Simulation summary

[LDA] polar Pca2₁ phase of HfO2 with 6.25 cat.% La and 6.25 cat.% Ta, (001) film, 0% biaxial strain, Hf28La2Ta2O64 SQS cell, single domain, axis 1 = long axis, axis 3 ∥ P (fluorite reference) (remark: not checked against measurements): effective thin-film piezoelectric coefficient d33,f (substrate-clamped, along the surface normal) = -4.36 pm/V
[r²SCAN+rVV10] Lu-doped wurtzite AlN with Lu on 16.7% of cation sites, (0001) thin film under +3% biaxial strain, one quasirandom Al40Lu8N48 supercell, monodomain state (remark: this method missed its lab check): effective thin-film piezoelectric coefficient d33,f (substrate-clamped, along the surface normal) = 11.22 pm/V
[r2SCAN] wurtzite AlN with Sc on 8.33% of the cation sites, (0001) film at -3% biaxial strain, one quasi-random Al44Sc4N48 cell, single domain (remark: not checked against measurements): effective thin-film piezoelectric coefficient d33,f (substrate-clamped, along the surface normal) = 2.56 pm/V
[LDA] wurtzite-type AlN with calcium substituted on 8.33% and silicon on 8.33% of the cation sites, (0001) thin film under +2% biaxial strain, one quasirandom Al40Ca4Si4N48 supercell, monodomain state (remark: the same calculation in r2SCAN+rVV10 missed its lab check): effective thin-film piezoelectric coefficient d33,f (substrate-clamped, along the surface normal) = 7.69 pm/V
[r²SCAN+rVV10] wurtzite GaN with In on 33.3% of the cation sites, (0001) film at -3% biaxial strain, one quasi-random Ga32In16N48 cell, single domain (remark: this method missed its lab check): effective thin-film piezoelectric coefficient d33,f (substrate-clamped, along the surface normal) = 1.57 pm/V
[LDA] polar Pca2₁ phase of HfO2 with 3.12 cat.% Mg and compensating vacancies on 1.56% of O sites, (111) film, +3% biaxial strain, Hf31MgO63 SQS cell, single domain, axis 1 = long axis, axis 3 ∥ P (fluorite reference) (remark: not checked against measurements; functionals disagree widely): effective thin-film piezoelectric coefficient d33,f (substrate-clamped, along the surface normal) = 6.23 pm/V
[r2SCAN] polar Pca2₁ phase of HfO2 with 6.25 cat.% Al and compensating vacancies on 1.56% of O sites, (001) film, +1% biaxial strain, Hf30Al2O63 SQS cell, single domain, axis 1 = long axis, axis 3 ∥ P (fluorite reference) (remark: not checked against measurements): effective thin-film piezoelectric coefficient d33,f (substrate-clamped, along the surface normal) = -3.79 pm/V
[r²SCAN+rVV10] polar orthorhombic (Pca21) HfO2, (111) film at -2% biaxial strain, single domain, axis 1 the long one and 3 along the polarization as counted from fluorite (remark: not checked against measurements): effective thin-film piezoelectric coefficient d33,f (substrate-clamped, along the surface normal) = -2.49 pm/V
[r²SCAN+rVV10] Lu-doped wurtzite AlN with Lu on 33.3% of cation sites, (0001) thin film under -1% biaxial strain, one quasirandom Al32Lu16N48 supercell, monodomain state (remark: this method missed its lab check): effective thin-film piezoelectric coefficient d33,f (substrate-clamped, along the surface normal) = 7.56 pm/V
[r²SCAN+rVV10] polar Pca2₁ phase of HfO2 with 3.12 cat.% Sr and compensating vacancies on 1.56% of O sites, (001) film, -3% biaxial strain, Hf31SrO63 SQS cell, single domain, axis 1 = long axis, axis 3 ∥ P (fluorite reference) (remark: not checked against measurements; functionals disagree widely): effective thin-film piezoelectric coefficient d33,f (substrate-clamped, along the surface normal) = -1.45 pm/V
[r2SCAN] polar Pca2₁ phase of HfO2 with 6.25 cat.% Gd and compensating vacancies on 1.56% of O sites, (001) film, +1% biaxial strain, Hf30Gd2O63 SQS cell, single domain, axis 1 = long axis, axis 3 ∥ P (fluorite reference) (remark: not checked against measurements): effective thin-film piezoelectric coefficient d33,f (substrate-clamped, along the surface normal) = -4.39 pm/V
[LDA] polar Pca2₁ phase of HfO2 with 6.25 cat.% Al and 6.25 cat.% Ta, (001) film, -2% biaxial strain, Hf28Al2Ta2O64 SQS cell, single domain, axis 1 = long axis, axis 3 ∥ P (fluorite reference) (remark: not checked against measurements): effective thin-film piezoelectric coefficient d33,f (substrate-clamped, along the surface normal) = -2.36 pm/V
[PBEsol] polar Pca2₁ phase of HfO2 with 6.25 cat.% Sc and compensating vacancies on 1.56% of O sites, (111) film, +1% biaxial strain, Hf30Sc2O63 SQS cell, single domain, axis 1 = long axis, axis 3 ∥ P (fluorite reference) (remark: not checked against measurements): effective thin-film piezoelectric coefficient d33,f (substrate-clamped, along the surface normal) = -0.69 pm/V
[LDA] polar orthorhombic (Pca21) Hf0.5Zr0.5O2 with Ge on 6.25% of the cation sites, (001) film at 0% biaxial strain, one quasi-random Hf15Zr15Ge2O64 cell, single domain, axis 1 the long one and 3 along the polarization as counted from fluorite (remark: not checked against measurements): effective thin-film piezoelectric coefficient d33,f (substrate-clamped, along the surface normal) = -4.50 pm/V
[r²SCAN+rVV10] polar orthorhombic (space group No. 29) Hf0.5Zr0.5O2 co-substituted with Al (6.25% of cation sites) and Si (3.12% of cation sites) plus compensating O-site vacancies (1.56% of O sites), cell and ions relaxed to zero stress, single Zr15Hf14Al2SiO63 SQS cell, single-domain state, 1 along the long axis, 3 along P measured from the fluorite phase (remark: not checked against measurements; the polar phase is strongly distorted): effective piezoelectric coefficient d33,f of a clamped film along c = -4.53 pm/V
[r2SCAN] polar orthorhombic (space group No. 29) HfO2 co-substituted with Al (6.25% of cation sites) and Si (3.12% of cation sites) plus compensating O-site vacancies (1.56% of O sites), cell and ions relaxed to zero stress, single Hf29Al2SiO63 SQS cell, single-domain state, 1 along the long axis, 3 along P measured from the fluorite phase (remark: not checked against measurements): effective piezoelectric coefficient d33,f of a clamped film along c = -4.60 pm/V
[PBEsol] wurtzite GaN with Gd on 16.7% of the cation sites, (0001) film at +3% biaxial strain, one quasi-random Ga40Gd8N48 cell, single domain (remark: the same calculation in r2SCAN+rVV10 missed its lab check): effective thin-film piezoelectric coefficient d33,f (substrate-clamped, along the surface normal) = 7.50 pm/V
[PBEsol] polar orthorhombic (Pca21) ZrO2 with Y on 6.25% of the cation sites and compensating vacancies on 1.56% of the O sites, (001) film at -3% biaxial strain, one quasi-random Zr30Y2O63 cell, single domain, axis 1 the long one and 3 along the polarization as counted from fluorite (remark: not checked against measurements; functionals disagree widely): effective thin-film piezoelectric coefficient d33,f (substrate-clamped, along the surface normal) = -1.27 pm/V
[PBEsol] polar orthorhombic (Pca21) HfO2 with Ca on 3.12% of the cation sites and compensating vacancies on 1.56% of the O sites, (111) film at +1% biaxial strain, one quasi-random Hf31CaO63 cell, single domain, axis 1 the long one and 3 along the polarization as counted from fluorite (remark: not checked against measurements): effective thin-film piezoelectric coefficient d33,f (substrate-clamped, along the surface normal) = -1.23 pm/V
[LDA] polar Pca2₁ phase of Hf0.5Zr0.5O2 with 6.25 cat.% Sc and compensating vacancies on 1.56% of O sites, (111) film, -3% biaxial strain, Hf15Zr15Sc2O63 SQS cell, single domain, axis 1 = long axis, axis 3 ∥ P (fluorite reference) (remark: not checked against measurements): effective thin-film piezoelectric coefficient d33,f (substrate-clamped, along the surface normal) = -3.36 pm/V
[PBEsol] Si-substituted Pca2₁ ZrO2, 6.25% of cation sites, (001) film, -3% biaxial strain, Zr30Si2O64 SQS cell, single domain, axis 1 = long axis, axis 3 ∥ P (fluorite reference) (remark: not checked against measurements; functionals disagree widely): effective thin-film piezoelectric coefficient d33,f (substrate-clamped, along the surface normal) = 0.25 pm/V
[LDA] wurtzite AlN with Sc on 33.3% of the cation sites, (0001) film at 0% biaxial strain, one quasi-random Al32Sc16N48 cell, single domain (remark: not checked against measurements): effective thin-film piezoelectric coefficient d33,f (substrate-clamped, along the surface normal) = 15.35 pm/V
[r²SCAN+rVV10] polar Pca2₁ phase of ZrO2 with 6.25 cat.% Gd and compensating vacancies on 1.56% of O sites, (001) film, -1% biaxial strain, Zr30Gd2O63 SQS cell, single domain, axis 1 = long axis, axis 3 ∥ P (fluorite reference) (remark: not checked against measurements; functionals disagree widely): effective thin-film piezoelectric coefficient d33,f (substrate-clamped, along the surface normal) = -2.20 pm/V
[LDA] Sc-doped wurtzite GaN with Sc on 33.3% of cation sites, (0001) thin film under 0% biaxial strain, one quasirandom Ga32Sc16N48 supercell, monodomain state (remark: the same calculation in r2SCAN+rVV10 missed its lab check): effective thin-film piezoelectric coefficient d33,f (substrate-clamped, along the surface normal) = 7.90 pm/V